Simulation summary

[DFT-r2SCAN] monoclinic HfO2 (space group P21/c), As on O's site, on the O site with 3 Hf neighbours at a mean 2.08 Å, net spin 0 μB at charge +3 and 1 μB at charge +2, in a metastable form at charge +3 (remark: it has rearranged away from the named sites; one charge is never the lowest (negative U); such values missed their lab check): reorganisation energy λ for q = +3, starting at the q = +2 equilibrium geometry = 1.27 eV, mean number of phonons emitted (Huang–Rhys factor) on relaxing in charge state +3 from the charge +2 geometry = 34, ħω_eff, charge state q = +3, along the +3/+2 configuration coordinate = 32 meV, reorganisation energy λ for q = +2, starting at the q = +3 equilibrium geometry = 1.74 eV, mean number of phonons emitted (Huang–Rhys factor) on relaxing in charge state +2 from the charge +3 geometry = 65, ħω_eff, charge state q = +2, along the +3/+2 configuration coordinate = 24 meV